Computed values

When the Se vacancy (V_Se) in DySe₂Tl [#166] is calculated with r2SCAN+rVV10 with HSE06 band edges (remark: further charges may be stable), the ZPL (e⁻ capture at q = +1) is 0.88 eV, the E_rel (e⁻ capture at q = +1) is 0.32 eV, the mean phonon energy ħω for electron capture at q = +1 is 9 meV, the lower bound on the Huang–Rhys factor S for electron capture in charge state +1 is 34.2, the configuration-coordinate crossing-point barrier for electron capture by the +1 charge state is 0.25 eV and the PL band maximum ħω_max for radiative capture of a CBM electron in charge state +1 is 0.56 eV.

When interstitial H in La10Se19 [P42/n] is calculated with r2SCAN+rVV10 with HSE06 band edges, the charge-state transition level (+1/−1) referenced to the VBM is 0.76 eV and the charge-state transition level (+1/−1) under the CBM is 0.29 eV.